* Cu4As7TeO24 (space group Pmm2), (110) surface: RPBE (remark: relaxed again into space group Pm, with a volume 26% larger than its try's) E$_{ads}$ of OOH (RPBE) 3.56 eV
* PdSc2Te2 (space group P-3m1), (0001) surface, slab: large: RPBE E$_{ads}$ of OOH (RPBE) 4.70 eV